{"compound": "In5Rh2", "space_group": "No. 12", "system": "(100) surface, thickness t = 13.2 Å", "method": "BEEF-vdW", "remark": "doubtful: it includes the strain energy of another functional's geometry", "surface energy [J m⁻²]": 0.8}
{"compound": "Al2MnWO8", "space_group": "Cmmm", "method": "r2SCAN+rVV10", "largest atomic spin magnetic moment [μB]": 2.582}
{"compound": "BiCuCa", "space_group": "No. 129", "system": "Sb_{Bi} defect, substitution level 1/8", "method": "hybrid DFT (HSE06)", "substitution energy E_sub [eV]": -0.5}
{"compound": "ZnHg2Te3", "space_group": "No. 119", "system": "P_{Te} defect (next to 4 Hg), substitution level 1/15", "method": "hybrid DFT (HSE06)", "substitution energy E_sub [eV]": 1.5}
{"compound": "Mg2ScSn3", "space_group": "Cmmm", "method": "DFT-PBEsol", "remark": "without LO-TO splitting", "highest Γ-point phonon frequency [1/cm]": 215}
{"compound": "ScZr12Zn3", "space_group": "P4/mmm", "system": "Hf substituting for Zr (site 3 of 5), 1 in 24", "method": "DFT (r2SCAN)", "a-axis length [angstrom]": 4.387, "c-axis length [angstrom]": 17.60, "doped-site bond distance d_avg, averaged over the 12 nearest neighbours [angstrom]": 3.079, "relative change in volume per atom [%]": -0.132}
{"compound": "Ta2CN", "space_group": "No. 187", "method": "DFT (r2SCAN)", "a-axis length [angstrom]": 2.991, "c-axis length [angstrom]": 11.48}
{"compound": "WMo3", "space_group": "Pm-3n", "system": "neutral H interstitial, 32-atom cell", "method": "HISS", "DOS within ~0.4 eV of EF [states/eV per atom]": 0.352}
{"compound": "Au2AgCsSe2", "space_group": "No. 12", "method": "DFT-PBEsol", "computed largest eigenvalue gap in the neighborhood of the Fermi level [eV]": 1.329, "computed E_LUMO − E_HOMO [eV]": 1.329}
{"compound": "Ba2HgAsSb", "space_group": "P21/m", "system": "(010) surface, 9.4 Å film", "method": "DFT-PBEsol", "E_vac − E_CBM [eV]": 3.1}
{"compound": "IrCa4O6", "space_group": "No. 167", "system": "Ge_{O} defect, substitution level 1/24", "method": "DFT (r2SCAN)", "a-axis length [angstrom]": 9.236, "c-axis length [angstrom]": 11.46, "mean distance between the dopant and the closest atom [angstrom]": 1.854, "relative change in volume per atom [%]": 2.817}
{"compound": "Sn2NiAuBa", "space_group": "No. 129", "method": "SCAN+rVV10", "remark": "doubtful", "DOS within ~0.2 eV of EF [states/eV per atom]": 0.453}
{"compound": "AgCs4I3", "space_group": "No. 65", "method": "DD-RSH-CAM", "computed largest eigenvalue gap in the neighborhood of the Fermi level [eV]": 3.601, "computed E_LUMO − E_HOMO [eV]": 3.601}
{"compound": "Rh3Cr2", "space_group": "No. 139", "system": "(001) surface, thickness t = 9.1 Å", "method": "HISS", "remark": "doubtful: it includes the strain energy of another functional's geometry", "surface energy [J m⁻²]": 1.9}
{"compound": "Ir2Cr", "space_group": "No. 189", "system": "(10-10) surface, thickness t = 12.4 Å", "method": "DFT (r2SCAN)", "magnetization M [μB per atom]": 0.5}
{"compound": "double perovskite PtCoLa2O6", "method": "DFT (r2SCAN)", "bulk modulus [GPa]": 171}
{"compound": "SnZnCa", "space_group": "No. 216", "system": "Ga_{Sn} defect, substitution level 1/8", "method": "DFT (LDA)", "substitution energy E_sub [eV]": 0.7}
{"compound": "Pd3Se2", "space_group": "No. 155", "system": "(0001) surface, thickness t = 13.0 Å", "method": "DFT-PBEsol", "workfunction [eV]": 5.3}
{"compound": "Nb2MoGa2", "space_group": "P4/mbm", "system": "(101) surface, 10.9 Å film", "method": "hybrid DFT (HSE06)", "workfunction [eV]": 3.9}
{"compound": "PtNi5Al6", "space_group": "Cmmm", "system": "neutral Ni vacancy (site 2 of 3), 36-atom cell", "method": "DFT (r2SCAN)", "DOS within ~0.4 eV of EF [states/eV per atom]": 0.403}
{"compound": "Sn4Au2Cu", "space_group": "No. 2", "method": "DFT-PBEsol", "V/N [Å³/atom]": 22}
{"compound": "Pt3CaB", "space_group": "No. 162", "system": "neutral B_{i} defect, 30-atom supercell, referenced to the pure elements", "method": "r2SCAN+SOC", "remark": "doubtful: it includes the strain energy of another functional's geometry", "defect formation enthalpy ΔHf [eV]": 0.4}
{"compound": "RuRhCoAl3", "space_group": "P3m1", "method": "DFT (r2SCAN)", "a-axis length [angstrom]": 4.145, "c-axis length [angstrom]": 5.084}
{"compound": "Rb3As2", "space_group": "No. 15", "system": "(110) surface, thickness t = 18.9 Å", "method": "DFT (r2SCAN)", "average nearest-neighbor distance ⟨dNN⟩ [angstrom]": 3.062, "extent of the slab's atomic coordinates along the surface normal [angstrom]": 16.97, "shortest interatomic distance d_min [angstrom]": 2.367}